rutile MgF2 (space group P42/mnm); fully quasi-harmonic phonons in HSE06 (with r2SCAN's k-mesh correction); mean linear thermal expansion at 300 K in the full quasi-harmonic approximation by HSE06 11.6 10⁻⁶/K; vs lab value: linear thermal expansion coefficient 11.5 10⁻⁶/K
zircon (ZrSiO4); fully quasi-harmonic phonons in HSE06 (with r2SCAN's k-mesh correction); mean linear thermal expansion at 300 K in the full quasi-harmonic approximation by HSE06 2.9 10⁻⁶/K; vs lab value: linear thermal expansion coefficient 4.2 10⁻⁶/K (zircon, 293 to 1273 K)